First-principles data

Task: estimate the PBEsol result for Ga1 O3 Sc1 (Pm3̄m, No. 221) (remark: doubtful).
Answer: hole effective mass mh* harmonically averaged over directions 0.679 m₀

Task: estimate the HSE06@PBE result for Al1 B1 N2 (P3m1, No. 156).
Answer: theoretical lowest direct band-gap energy E_dir 6.371 eV

Q: What does rVV10 give for Mo1 S6 W2 (P3m1, No. 156) (under biaxial strain of +1.5% in the (0001) plane)?
A: The strain energy per atom is 6.715 meV atom⁻¹ and the mean in-plane stress (negative in compression) is 3.784 GPa.

Task: estimate the SevenNet-0 (machine-learned potential) result for H1 Na1 Nb2 O6 (R3, No. 146) (remark: without LO-TO splitting).
Answer: ω_max(Γ) 1375 1/cm

Q: What does MACE-MPA-0 (machine-learned potential) give for La2 Lu1 O6 Y1 (P2₁/c, No. 14)?
A: The cell volume per atom is 15.1 Å^3/atom.

Task: estimate the LDA+U result for cubic SrHfO3 (Pm-3m).
Answer: theoretical energy gap 3.60 eV
In the lab, SrHfO3 (Pm-3m) shows a band gap of 6.1 eV (cubic perovskite).

Task: estimate the PBEsol result for F4 Li1 Sc1 (R3̄m, No. 166) (under 7.5 GPa pressure).
Answer: cell volume per atom 10.1 Å^3/atom

Task: estimate the PBEsol result for Pb5 S1 Se2 Te2 (R3m, No. 160) (remark: doubtful).
Answer: electron effective mass 0.12 m₀

Q: What does PBEsol give for Co2PtNi (R3m)?
A: The lattice parameter along the a axis is 2.585 angstrom, the c-axis lattice parameter is 24.61 angstrom, the theoretical density is 13.00 g cm⁻³ and the average nearest-neighbor distance ⟨dNN⟩ is 2.462 angstrom.

Task: estimate the PBEsol result for L12 AgPt3 (Pm-3m).
Answer: density of states N(E) averaged over approximately EF ± 0.2 eV 0.886 states/eV per atom, Voigt–Reuss–Hill shear modulus 71.39 GPa, E_VRH 194.7 GPa, second-order elastic constant C11 299.2 GPa, second-order elastic constant C12 206.9 GPa and second-order elastic constant C44 95.69 GPa

Task: estimate the MACE-MPA-0 (machine-learned potential) result for Zn6Te5O (P31m).
Answer: ΔEf -0.61 eV/atom

Task: estimate the PBE result for ordered Ga₀.₇₅Al₀.₂₅N (R3̄m, No. 166) (under biaxial strain of +0.75% in the (0001) plane).
Answer: cell volume per atom 9.5 Å^3/atom